Calculated properties

YAlIn2N4 (P-42m) by DFT-r2SCAN => hole conductivity effective mass (directional harmonic mean) 1.090 m0
monoclinic BiY₃Se₆ (Pm) by DFT (LDA) (remark: doubtful) => hole conductivity effective mass (directional harmonic mean) 1.106 m0
orthorhombic InAlO₃ (Cmc2₁) by HSE06+D3(BJ) (remark: doubtful) => hole conductivity effective mass (directional harmonic mean) 1.615 m0
trigonal CsRb₂Cl₃ (P3̄m1) by N12 (remark: doubtful) => hole conductivity effective mass (directional harmonic mean) 2.297 m0
rhombohedral K₄CdAs₂ (R3̄m), 2 GPa by LAK => hole conductivity effective mass (directional harmonic mean) 2.106 m0
rhombohedral Na₃TaSSe₃ (R3m) by DFT-r2SCAN (remark: doubtful) => hole conductivity effective mass (directional harmonic mean) 4.110 m0
BaAg2SiSe2S2 (Fmm2) by DFT-r2SCAN => hole conductivity effective mass (directional harmonic mean) 0.489 m0, highest Γ-point phonon frequency of the simulation cell 515.9 cm^-1
SrCdWMoO8 (I-4) by DFT-r2SCAN (remark: doubtful) => hole conductivity effective mass (directional harmonic mean) 2.432 m0
monoclinic Sr₅MgO₆ (C2/m) by HLE17 => hole conductivity effective mass (directional harmonic mean) 1.083 m0
AgAuSrSnCl6 (R3) by DFT-r2SCAN (remark: doubtful) => hole conductivity effective mass (directional harmonic mean) 2.608 m0
Rb2PbBrI3 (Immm) by r²SCAN+SOC => hole conductivity effective mass (directional harmonic mean) 0.271 m0
monoclinic LuScTa₂O₈ (P2) by MS-PBEl (remark: doubtful) => hole conductivity effective mass (directional harmonic mean) 2.429 m0
monoclinic BAl₄Sb₅ (Cm) by OFR2 => hole conductivity effective mass (directional harmonic mean) 0.171 m0
HgAlSBr (P3m1) by DFT (LDA) => hole conductivity effective mass (directional harmonic mean) 0.475 m0, VRH shear modulus G 13.20 GPa, polycrystalline Young's modulus (Hill) 33.98 GPa, elastic stiffness constant C11 71.16 GPa, elastic stiffness constant C12 21.23 GPa
Mg2Si2As3P (C2) by DFT-PBEsol => hole conductivity effective mass (directional harmonic mean) 0.251 m0, VRH shear modulus G 28.12 GPa, polycrystalline Young's modulus (Hill) 73.80 GPa, highest Γ-point phonon frequency of the simulation cell 452.9 cm^-1, formation energy referenced to the I4̄2d phases of MgSiP₂ and MgSiAs₂ 2.105 meV/atom, Poisson's ratio (Hill) 0.312
cubic Fr₂NaInF₆ (Fm3̄m) by LDA+SOC => hole conductivity effective mass (directional harmonic mean) 1.146 m0, VRH shear modulus G 22.59 GPa, polycrystalline Young's modulus (Hill) 58.50 GPa, elastic stiffness constant C11 73.69 GPa, elastic stiffness constant C12 34.49 GPa
triclinic Hf₂Cl₄I₃Br (P1) by rVV10 (remark: doubtful) => hole conductivity effective mass (directional harmonic mean) 1.623 m0
InGa5AlAs7 (R3m) by DFT-r2SCAN => hole conductivity effective mass (directional harmonic mean) 0.188 m0
Mg2Hg2S2SeTe (Cm) by HISS (remark: doubtful) => hole conductivity effective mass (directional harmonic mean) 0.466 m0
monoclinic Rb₂YScSe₄ (P2/m) by AM05 => hole conductivity effective mass (directional harmonic mean) 0.401 m0
rhombohedral Cd₃Zn₂S₄Se (R3m) by DFT (LDA) => hole conductivity effective mass (directional harmonic mean) 0.341 m0
AgAuC2N2S2 (Pmn21) by DFT-HSE06 (remark: doubtful) => hole conductivity effective mass (directional harmonic mean) 0.520 m0
rhombohedral CsLaTe₂ (R3̄m) by optB88-vdW => hole conductivity effective mass (directional harmonic mean) 0.436 m0, VRH shear modulus G 15.52 GPa, polycrystalline Young's modulus (Hill) 39.23 GPa, elastic stiffness constant C11 48.62 GPa, elastic stiffness constant C12 14.48 GPa
InGaB2N4 (I-42m) by TASK => hole conductivity effective mass (directional harmonic mean) 0.486 m0